Formula & Symmetry & Theory & Result \\
\hline
CsMo(AsO$_{4}$)$_{2}$ & P$\bar{1}$ & r²SCAN+U shifted to the HSE06 gap & RI (589 nm, ⊥ bc plane) 1.72; refractive index at 589 nm at 41° to the c axis 1.96; RI at 589 nm (vibration direction 41° from b) 2.04 \\
tetragonal AuCsBr₂Cl & I4/mmm & r²SCAN+rVV10 shifted to the HSE06 gap & n(E ⊥ c) at 589 nm 1.19; index of refraction along c at a wavelength of 589 nm 2.11 \\
CsTi2Br7 & P21/m & r²SCAN+U+rVV10 shifted to the HSE06 gap & refractive index at 589 nm in a direction 30° from the a axis 1.96; refractive index at 589 nm at 31° to the c axis 2.11; refractive index along the b axis at 589 nm 2.11 \\
KGaPH & P3m1 & r²SCAN shifted to the HSE06 gap & n(E ⊥ c) at 589 nm 2.75; index of refraction along c at a wavelength of 589 nm 2.29 \\
C$_{8}$H$_{16}$Ba$_{2}$O$_{14}$ & P$\bar{1}$ & r²SCAN+rVV10 shifted to the HSE06 gap & refractive index at 589 nm in a direction 10° from the a axis 1.55; refractive index at 589 nm at 41° to the c axis 1.60; RI at 589 nm (vibration direction 21° from b) 1.68 \\
Rb2PaNp2Se6 & C2/m & r²SCAN+rVV10 shifted to the HSE06 gap & n(589 nm, E ⊥ ab) 2.18; refractive index along the b axis at 589 nm 2.64; refractive index along the a axis at 589 nm 3.08 \\
Y$_{6}$CrGe$_{2}$S$_{14}$ & P1 & r²SCAN shifted to the HSE06 gap & refractive index at 589 nm at 35° to the c axis 2.70; RI at 589 nm (vibration direction 39° from b) 2.74; refractive index at 589 nm in a direction 46° from the a axis 2.90 \\
Np4PuS10 & I4/m & r²SCAN shifted to the HSE06 gap & n(E ⊥ c) at 589 nm 3.53; index of refraction along c at a wavelength of 589 nm 3.42 \\
ZnVO3 & Pnma & r²SCAN+U shifted to the HSE06 gap & refractive index along the a axis at 589 nm 3.01; refractive index along the b axis at 589 nm 2.50; index of refraction along c at a wavelength of 589 nm 2.70 \\
NaIrH2Cl8 & C2/m & r²SCAN+rVV10 shifted to the HSE06 gap & refractive index along the a axis at 589 nm 1.80; refractive index along the b axis at 589 nm 1.91; index of refraction along c at a wavelength of 589 nm 2.48 \\
Cs$_{2}$CeSc$_{2}$S$_{6}$ & C2/m & r²SCAN+rVV10 shifted to the HSE06 gap & n(589 nm, E ⊥ ab) 2.20; refractive index along the a axis at 589 nm 2.49; refractive index along the b axis at 589 nm 2.49 \\
Gd(SeO$_{3}$)F & P$\bar{1}$ & r²SCAN shifted to the HSE06 gap & refractive index at 589 nm in a direction 19° from the a axis 1.64; refractive index at 589 nm at 7° to the c axis 1.76; RI at 589 nm (vibration direction 9° from b) 1.81 \\
Cs3NbF6 & P-1 & r²SCAN shifted to the HSE06 gap & RI at 589 nm (vibration direction 50° from b) 1.53; refractive index at 589 nm at 29° to the c axis 1.54; refractive index at 589 nm in a direction 15° from the a axis 1.56 \\
AlIrF$_{6}$ & R$\bar{3}$ & r²SCAN shifted to the HSE06 gap + spin-orbit coupling & n(E ⊥ c) at 589 nm 1.60; index of refraction along c at a wavelength of 589 nm 1.61 \\
monoclinic UY₂Tl₂Te₆ & C2/m & r²SCAN+rVV10 shifted to the HSE06 gap & principal refractive index at 589 nm (axis nearly normal to the ab plane) 3.08; RI (λ = 589 nm, close to the ac-plane normal) 3.36; refractive index at 589 nm in a direction 5° from the a axis 3.42 \\
KCdScCl$_{6}$ & P$\bar{3}$1c & r²SCAN+rVV10 shifted to the HSE06 gap & n(E ⊥ c) at 589 nm 1.76; index of refraction along c at a wavelength of 589 nm 1.73 \\